DFT results

Ta5V [P4/mmm], +3% uniaxial strain along [110] | HSE06 | density of states within about 0.2 eV of the Fermi level 1.136 states/eV per atom | energy relative to the unstrained cell 9.337 meV/atom | uniaxial stress, positive in tension 5.072 GPa
Ta2Pt [I4/mcm] | WC | density of states within about 0.2 eV of the Fermi level 0.732 states/eV per atom
Zr3Ta [Pmm2] | WC | density of states within about 0.2 eV of the Fermi level 1.142 states/eV per atom | mean Fermi velocity 3.406 10⁵ m/s
NiMg2 [I4/mcm] | N12-SX (remark: doubtful) | density of states within about 0.2 eV of the Fermi level 0.209 states/eV per atom
InZnIrZr [F-43m] | LDA | density of states within about 0.2 eV of the Fermi level 0.258 states/eV per atom | mean Fermi velocity 2.805 10⁵ m/s
AuLaGe2 [R-3m] | r²SCAN | density of states within about 0.2 eV of the Fermi level 0.212 states/eV per atom | mean Fermi velocity 5.799 10⁵ m/s | resistivity times mean free path, ρλ (mean over directions) 34.33 10⁻¹⁶ Ω m² | resistivity times mean free path, ρλ (in the basal plane) 31.16 10⁻¹⁶ Ω m² | resistivity times mean free path, ρλ (along c) 43.10 10⁻¹⁶ Ω m²
LaBaTe2 [R-3m], -1% biaxial strain in the (0001) plane | SOGGA | density of states within about 0.2 eV of the Fermi level 0.466 states/eV per atom | mean Fermi velocity 5.657 10⁵ m/s | energy relative to the unstrained cell 1.172 meV/atom | mean in-plane stress, positive in tension -0.530 GPa
Ti5Mg [P-6m2], at 15 GPa | optB88-vdW | density of states within about 0.2 eV of the Fermi level 0.967 states/eV per atom
Ag3InCu2Sn2 [Amm2], on the lattice of Ag3AuCu2Sn2 | HISS (remark: doubtful: differences from other cells or methods may come from unequal k-meshes, smearings or other settings) | density of states within about 0.2 eV of the Fermi level 0.222 states/eV per atom
Ti2CuPd5 [I4/mmm], -3.6% biaxial strain in the (001) plane | TASK | density of states within about 0.2 eV of the Fermi level 0.650 states/eV per atom | spin polarisation near the Fermi level 90.24 % | largest spin moment on one atom 0.625 μB
GaAl3N3As [Cm], at 4 GPa | LDA | density of states within about 0.2 eV of the Fermi level 0.089 states/eV per atom
Hf2ZrNbN4 [P4mm] | v2-sregTM | density of states within about 0.2 eV of the Fermi level 0.350 states/eV per atom
Mg2Sr2SiGe [P4mm], -2.25% uniaxial strain along [110], other dimensions held | HSE06 | density of states within about 0.2 eV of the Fermi level 0.034 states/eV per atom | energy relative to the unstrained cell 4.045 meV/atom | uniaxial stress, positive in tension -2.280 GPa
ZnAu2Ge [Fm-3m] | HSEsol | density of states within about 0.2 eV of the Fermi level 0.393 states/eV per atom | mean Fermi velocity 9.943 10⁵ m/s
AgIn [P6_3/mmc] | optB88-vdW | density of states within about 0.2 eV of the Fermi level 0.452 states/eV per atom | mean Fermi velocity 10.19 10⁵ m/s
In2SnPb [I-4m2], +1% uniaxial strain along [010] | PBEsol+D3(BJ) | density of states within about 0.2 eV of the Fermi level 0.540 states/eV per atom
Cu4ZrMg [F-43m] | HSE06 | density of states within about 0.2 eV of the Fermi level 0.336 states/eV per atom | shear modulus (Hill average) 52.87 GPa | Young's modulus (Hill average) 137.1 GPa | elastic constant C11 167.6 GPa | elastic constant C12 84.24 GPa | elastic constant C44 62.00 GPa
Ti4C3O [Cmmm] | HSE06 | density of states within about 0.2 eV of the Fermi level 0.230 states/eV per atom
Mn3VNb2 [P4/mmm], +1% biaxial strain in the (110) plane | GGA-PBEsol | density of states within about 0.2 eV of the Fermi level 0.380 states/eV per atom | energy relative to the unstrained cell 3.004 meV/atom | mean in-plane stress, positive in tension 3.604 GPa
Rh2CoTa [P4/mmm] | r²SCAN | density of states within about 0.2 eV of the Fermi level 0.583 states/eV per atom | mean Fermi velocity 4.316 10⁵ m/s
W3VCN3 [P3m1] | vdW-DF2 | density of states within about 0.2 eV of the Fermi level 0.496 states/eV per atom
HfTiSn [I4mm] | r2SCAN+SOC | density of states within about 0.2 eV of the Fermi level 0.775 states/eV per atom | mean Fermi velocity 2.270 10⁵ m/s
Al2FeMn [Fm-3m] | r²SCAN | density of states within about 0.2 eV of the Fermi level 0.756 states/eV per atom | mean Fermi velocity 3.684 10⁵ m/s | spin polarisation near the Fermi level -60.12 % | largest spin moment on one atom 3.423 μB
AuCuPt2 [I4/mmm] | r2SCAN+SOC | density of states within about 0.2 eV of the Fermi level 0.756 states/eV per atom | mean Fermi velocity 3.797 10⁵ m/s